First-principles data

We ran rev-vdW-DF2 on the band of the bend of CH bonded to two C and Hf (the 4th highest in wavenumber of 5 such; 6 modes per cell) at the reacting site after the step O-H* + Hf(MeCp)2Me(OMe) → O-Hf(MeCp)2(OMe)* + CH4 on hydroxylated α-cristobalite SiO₂(101) (single silanols, 4.9 OH/nm²) (1.6 nm² cell) (remark: not checked against measurements; the product may have lower forms) and found that its infrared intensity (per cell, field normal to the surface) is 34 km/mol.

We ran rev-vdW-DF2 on the band of the wag of SiH2 bonded to Cl and Si (one mode per cell) at the reacting site after the step SiH3Cl(g) → SiH2Cl* + H* (at the two atoms of one dimer (bare Si and bare Si)) on clean Si(001)-(2×1) surface (2.4 nm² cell) (remark: not checked against measurements; the product may have lower forms) and found that its infrared intensity (per cell, field normal to the surface) is 46 km/mol.